First-principles data

otherwise hydrogen-covered silicon (110) face, band of the bend of SiH bonded to three Si (4 modes per cell) at the reacting site after the step SiH2Cl2(g) → SiH2Cl* + Cl* (at two bonded surface atoms (bare Ge and bare Ge)), lateral cell size 1.3 nm² | DFT (PBEsol) (remark: not checked against measurements; the product may have lower forms) | infrared intensity I⊥ (per cell, field perpendicular to the surface plane) 1.0 km/mol
β-Si3N4(0001) (NH2: 6.0 nm⁻², NH: 6.0 nm⁻²), band of the Si-N stretch of NH bonded to Hf and Si (2 modes per cell) at the reacting site after the step N-H* + Hf(NEtMe)4 → N-Hf(NEtMe)3* + HNEtMe, lateral cell size 1.5 nm² | DFT (PBEsol) (remark: not checked against measurements; the product may have lower forms; rough, from few k-points) | in-plane IR intensity per cell (x + y) 120 km/mol
α-cristobalite SiO2(101) slab bearing 4.9 single silanols (≡Si-OH) per square nanometer of surface, band of the Hf-O stretch of OH bonded to Hf (mixed with the bend of OH bonded to Hf; the 2nd highest in wavenumber of 3 such; one mode per cell) at the reacting site before the step Hf-O-H* + SiCl4 → Hf-O-SiCl3* + HCl (earlier: HfCl4 binds at O-H and loses Cl as HCl, then H2O replaces the grafted group's Cl with OH, releasing HCl (three times)), lateral cell size 1.6 nm² | DFT (PBEsol) (remark: not checked against measurements; less sure, as it couples to atoms that were held) | infrared intensity I⊥ (per cell, field perpendicular to the surface plane) 1.7 km/mol